Simulation summary

Calculations on trigonal scandium indium oxide Sc9In3O2 (#164) with r²SCAN yield a maximum local moment m_max of 0.28 μB, a magnetization of 0.16 T, an absolute value of the spin polarization at E_F of 11 % and a ferromagnetic stabilization energy relative to the lowest competing magnetic order of 4 meV per magnetic atom.
Calculations on hexagonal Ca(SH)Br (#186) with r²SCAN+rVV10 yield a shear modulus G of 8 GPa and a Young's modulus of 21 GPa.
Calculations on monoclinic SrAl4O7 (strontium dialuminate) (#15) (temperature: 300) with Boltzmann equation in the hybrid HSE06 yield an average lattice thermal conductivity at 300 K from the Boltzmann transport equation (HSE06) of 8.17 W/mK, a lattice thermal conductivity along the least conductive direction at 300 K (BTE, HSE06) of 6.87 W/mK, a highest-to-lowest directional ratio of lattice thermal conductivity κ_l at 300 K obtained by solving the BTE with HSE06 of 1.54 and an average phonon linewidth-to-frequency ratio at 300 K from the Boltzmann transport equation with HSE06 of 1.15 %.
Calculations on trigonal magnesium niobium nitride Mg2NbN2 (#164) with r²SCAN+rVV10 yield a shear modulus G of 71 GPa and a Young's modulus of 181 GPa.
Calculations on CaBi2Ta2O9 (I4/mmm) (start: r²SCAN) with GW (G₀W₀@r²SCAN) yield a theoretical band gap E_g of 3.73 eV.
With r²SCAN, we obtain for YTaO4 (I41/amd) a clamped-ion permittivity ε_∞ computed with the r2SCAN functional of 3.64.
Calculations on tetragonal scandium bismuth oxide Sc2BiO (#129) with phonons alone in PBEsol, at 300 K, with spin-orbit coupling yield a resistivity due to phonon scattering at 300 K, calculated with spin-orbit interaction of 44.97 μΩ-cm and an electronic mean free path ℓ at T = 300 K with spin–orbit interaction of 4.6 nm.
Calculations on Ca4TiSn3Si4O20 (P-1) (gap: HSE06, wavelength: 589, thickness: 500) with an independent-particle absorption spectrum (r²SCAN, shifted to HSE06's gap) yield a theoretical optical absorption edge minus bandgap of 0.32 eV, a real refractive index (589 nm) of 1.80 and an optical birefringence at 589 nm of 0.056.